Q: What does r²SCAN give for O₇Sc₅(31-1) surface (C2/m)?
A: The electron work function is 1.36 eV.

Task: estimate the r²SCAN result for B2 CoTi(111) surface.
Answer: electron work function 3.62 eV

Task: estimate the r²SCAN result for CuMnO₆Te(100) surface (P4₂nm).
Answer: electron work function 7.11 eV

Q: What does r²SCAN give for NiScSi₃(131) surface (Cmmm) (NM calculation)?
A: The electron work function is 4.40 eV.

Q: What does r²SCAN give for Co₅O₈(100) surface (F-43m)?
A: The electron work function is 5.69 eV.

Task: estimate the r²SCAN result for the (130) surface of Hf2Co7 (Fmmm).
Answer: electron work function 4.15 eV

Task: estimate the r²SCAN result for CoRh₂Sn(213) surface (I4/mmm).
Answer: electron work function 4.45 eV

Task: estimate the r²SCAN result for CNTh₂(10-14) surface (R-3m).
Answer: electron work function 1.69 eV